First-principles data

HSE06 on r2SCAN geometries predicts that lead-doped germanium (Fd-3m) with a substitutional dopant concentration of 6.8×10²⁰ cm⁻³ (1.56 at.%) (periodic dopants in the neutral charge state, undoped r2SCAN lattice vectors, spin-orbit effects omitted, bottom of the conduction band taken at L) (remark: not checked against measurements; other states lie between the host-like edges) has a theoretical gap between the doped cell's filled and empty bands (at the sampled k-points) of 0.627 eV. HSE06 on r2SCAN geometries gives 4H-SiC (space group P6₃mc) in which N replaces 2.78% of the Si atoms (1.3×10²¹ cm⁻³) (periodically repeated neutral dopants, k site coordinated by 4 C, r2SCAN lattice constants of the pristine host, site symmetry m, no SOC) (remark: not checked against measurements; another form is close in energy, and other methods may prefer it) a theoretical gap between the doped cell's filled and empty bands (at the sampled k-points) of 1.141 eV. TASK on r2SCAN geometries predicts that diamond (Fd-3m) with N on 1.56% of the C sites (2.8×10²¹ cm⁻³) (periodic array of neutral dopants, at the undoped r2SCAN lattice, site symmetry 3m, no spin-orbit coupling) (remark: not checked against measurements; other states lie between the host-like edges) has a theoretical gap between the doped cell's filled and empty bands (at the sampled k-points) of 1.130 eV. HSE06 on r2SCAN geometries gives carbon-doped germanium (Fd-3m) with a substitutional dopant concentration of 8.1×10²⁰ cm⁻³ (1.85 at.%) (periodic dopants in the neutral charge state, undoped r2SCAN lattice vectors, spin-orbit effects omitted, bottom of the conduction band taken at L) (remark: not checked against measurements; other states lie between the host-like edges; the doped cell is a semimetal) a theoretical gap between the doped cell's filled and empty bands (at the sampled k-points) of 0.000 eV. DFT-r2SCAN gives Si₃Ge (space group P-4m2) with 4.17% of the Si atoms replaced by C (1.5×10²¹ cm⁻³) (ordered alloy, periodic array of neutral dopants, site beside 4 Si, at the undoped r2SCAN lattice, site symmetry -42m, no spin-orbit coupling) (remark: not checked against measurements; another form is close in energy, and other methods may prefer it) a theoretical gap between the doped cell's filled and empty bands (at the sampled k-points) of 0.510 eV. HSE06 on r2SCAN geometries predicts that β-Ga2O3 (C2/m) with W on 8.33% of the Ga sites (3.2×10²¹ cm⁻³) (periodic array of neutral dopants, site beside 6 O, at the undoped r2SCAN lattice, site symmetry m, no spin-orbit coupling) (remark: not checked against measurements; other states lie between the host-like edges) has a theoretical gap between the doped cell's filled and empty bands (at the sampled k-points) of 0.610 eV. TASK on r2SCAN geometries predicts that β-Ga2O3 (C2/m) with La on 4.17% of the Ga sites (1.6×10²¹ cm⁻³) (periodic array of neutral dopants, site beside 6 O, at the undoped r2SCAN lattice, site symmetry m, no spin-orbit coupling) (remark: not checked against measurements; other states lie between the host-like edges) has a theoretical gap between the doped cell's filled and empty bands (at the sampled k-points) of 4.004 eV.